DFT results

hydroxylated m-HfO2(-111) with 2.3 terminal and 2.3 bridging OH groups per nm², band of the O-H stretch of OH bonded to Mo (one mode per cell) at the reacting site after the step O-MoO2Cl* + H2O → O-MoO2(OH)* + HCl (earlier: MoO2Cl2 binds at O-H and loses Cl as HCl), 1.3 nm² cell by rev-vdW-DF2 (remark: the product may have lower forms) -> mean length of the stretching bonds 0.973 Å
H/Si(111) (H-capped everywhere but the reacting site), band of the Si-Si stretch of SiH3 bonded to Si (mixed with the Si-Si stretch of SiH2 bonded to two Si; motion of the slab's own bonds; one mode per cell) at the reacting site after the step Si2H6(g) → Si2H5* + H* (at two neighbouring top atoms (bare Si and bare Si)), 1.2 nm² cell by r2SCAN+rVV10 (remark: the product may have lower forms) -> mean length of the stretching bonds 2.341 Å, Cartesian force constant between the bond's two atoms (along the bond) 9.3 eV/Å²
a-SiO2 terminated by OH at an areal density of 4.1 nm⁻², band of the O-H stretch of OH bonded to Si (one mode per cell) at the reacting site after the step O-H* + O-Ru(EtCp)* → (O)2Ru* + EtCpH (earlier: Ru(EtCp)(dmpd) binds at O-H and loses dmpd as Hdmpd; dmpd = 2,4-dimethylpentadienyl), 1.5 nm² cell by DFT (PBEsol) (remark: one small patch, and a learned potential made the glass; the product may have lower forms) -> mean length of the stretching bonds 0.972 Å
a-InGaZnO4 terminated by OH at an areal density of 6.9 nm⁻², band of the symmetric C-H stretch of CH2 bonded to C and Zn (one mode per cell) at the reacting site after the step O-H* + ZnEt2 → O-ZnEt* + C2H6, 1.2 nm² cell by rev-vdW-DF2 (remark: one small patch, and a learned potential made the glass; the product may have lower forms) -> mean length of the stretching bonds 1.103 Å
Ru(0001), with a quarter layer of O in hcp hollows (2×2), band of the C-H stretch of CH bonded to two C and Pt (4 modes per cell) at the reacting site after the step Pt(MeCp)Me3 → C9H15Pt* + H* (Pt(MeCp)Me3 dissociates at a C-H bond of the ring's methyl), 1.0 nm² cell by DFT (PBEsol) (remark: the product may have lower forms) -> mean length of the stretching bonds 1.091 Å
adsorbate-free W(110), band of the Mo-F stretch of F bonded to Mo and W (mixed with the W-F stretch of F bonded to Mo and W; 2 modes per cell) at the reacting site after the step MoF6 → MoF5* + F*, 1.1 nm² cell by r2SCAN+rVV10 (remark: the product may have lower forms) -> mean length of the stretching bonds 2.050 Å, Cartesian force constant between the bond's two atoms (along the bond) 9.2 eV/Å², share of the named motion in the band 51 %
β-Si3N4(0001) with surface densities of 6.0 nm⁻² for NH2 and 6.0 nm⁻² for NH, band of the Si-N stretch of NH2 bonded to Mo and Si (one mode per cell) at the reacting site after the step Mo(CO)6 → Mo(CO)5* + CO, 1.5 nm² cell by r2SCAN+rVV10 (remark: the product may have lower forms) -> mean length of the stretching bonds 1.772 Å, Cartesian force constant between the bond's two atoms (along the bond) 14.8 eV/Å², share of the named motion in the band 80 %